First-principles data

[harmonic transition-state theory on r2SCAN+rVV10//rev-vdW-DF2] the reaction Hf(CH3)* + H* → Hf* + CH4* on Hf/N-terminated HfN(100) (remark: the same calculation in rev-vdW-DF2 missed its lab check on barriers; the saddle is only one stage's, and another may be higher; DFT didn't follow the whole path): lg(k_rev/s⁻¹) at 300 °C, site-normalised, unit coverages = 11.3
[rev-vdW-DF2] the reaction HCOOH* → COOH* + H* on Mo(321) precovered with 6.3 Br per nm², 1.11 nm² cell (remark: this method missed its lab check on clean surfaces' barriers; any barrier to entering the layer is left out): TS energy vs. gas-phase reactant = -0.53 eV
[DFT (r2SCAN)] 4H-silicon carbide, B_C–As_Si complex, in its lowest form at each charge (remark: its two charges lie on unlike sites or axes; one charge would lose its carrier to a band; not checked against measurements): E(+/0) - E_VBM = 0.00 eV, linear pressure coefficient of ε(+1/0) − E_VBM = 1 meV/GPa, linear pressure coefficient of E_CBM − ε(+1/0) = 1 meV/GPa
[DFT (r2SCAN)] wurtzite GaN [P63mc], Al on Ga's site next to a vacancy of N, net spin 0 μB at charge +3 and 1 μB at charge +2 (remark: one charge is never the lowest (negative U); the pair isn't bound at some charges; such barriers missed their lab check, and real ones can be far lower): Marcus activation energy for electron capture by the defect in charge state +3 = 0.59 eV, classical h⁺ capture barrier (CCD curve crossing, q_initial = +2) = 0.22 eV, nonradiative hole capture barrier in the Marcus approximation, charge state +2 before capture = 0.21 eV